DFT results

crystal; system; theory; remark; initial-state O 1s core-level binding energy shift relative to the O average in the defect-free film [eV]; ΔEB(O 1s, initial state) with respect to the same site in the defect-free cell [eV]
amorphous In-Zn-O with In:Zn = 1:2; "O atom (bonded to 2 In and 2 Zn; 2.78 Å from the defect) at interstitial H (charge +1; as a hydroxyl; nearest metals Zn at 2.5 Å, In at 2.6 Å, Zn at 2.6 Å, Zn at 2.6 Å and In at 3.0 Å)"; r2SCAN meta-GGA; "not checked against measurements; a learned potential made the glass; includes a lasting rearrangement of the glass; without the cell's charged background, about 0.2 eV higher per unit of positive charge; with the core hole its sign may differ"; 0.12; -0.04
amorphous In-Ga-O with In:Ga = 2:1; "O atom (bonded to 1 In and 2 Ga; 3.05 Å from the defect) at interstitial H (charge -1; as a hydroxyl; nearest metals In at 2.5 Å, In at 2.7 Å, In at 2.7 Å, In at 2.7 Å and In at 2.8 Å)"; r2SCAN meta-GGA; "not checked against measurements; a learned potential made the glass; metals trap two of the electrons, and in HSE06 such forms are almost never as stable as charge +1; includes a lasting rearrangement of the glass; without the cell's charged background, about 0.2 eV higher per unit of positive charge; with the core hole its sign may differ"; 0.46; 0.09
amorphous In-Zn oxide (In:Zn = 2:1); "O atom (bonded to 4 In; 2.64 Å from the defect) at an O vacancy with one H 3.3 Å away (charge -1; as H on metal; the missing O was bonded to 3 In and 1 Zn; the metals nearest to the vacant site are In at 1.8 Å, In at 1.9 Å, In at 2.0 Å, In at 3.4 Å and In at 3.5 Å)"; r2SCAN meta-GGA; "not checked against measurements; a learned potential made the glass; metals trap two of the electrons, and in HSE06 such forms are almost never as stable as charge +1; without the cell's charged background, about 0.2 eV higher per unit of positive charge; with the core hole its sign may differ"; 0.31; 0.06
amorphous Ga-Zn oxide (Ga:Zn = 1:5); "O atom (neighbours Zn at 1.83 Å (which has 4 O), Zn at 1.86 Å (4 O), Zn at 1.91 Å (4 O); 2.74 Å from the defect) at an O vacancy (charge +2; the missing O was bonded to 1 Ga and 2 Zn; nearest metals Ga at 2.4 Å, Zn at 2.7 Å, Zn at 2.7 Å, Zn at 2.7 Å and Zn at 2.8 Å)"; r2SCAN meta-GGA; "not checked against measurements; a learned potential made the glass; without the cell's charged background, about 0.2 eV higher per unit of positive charge; with the core hole its sign may differ"; -0.78; -0.76